Simulation summary

Q: What does RPBE at r2SCAN's lattice give for a defect pair of substitutional Zn and an interstitial H atom in Si (silicon) (defect charge 0, near-Cs geometry, strictly C1)?
A: The H–Si bond length at the defect (64-site supercell, single k-point) is 1.516 Å.

Task: estimate the RPBE at r2SCAN's lattice result for an interstitial H atom in low quartz (silica) (C1-symmetric defect with net charge -1).
Answer: hydrogen–silicon bond distance in the defect center 1.509 Å

Q: What does HSE06 at r2SCAN's lattice give for a defect pair of a C vacancy and an interstitial H atom in 4H-silicon carbide (space group P6₃mc, no. 186) (4H host, defect charge +3, C1 with pseudo-Cs symmetry)?
A: The length of the shortest H–Si bond at the defect center is 1.745 Å.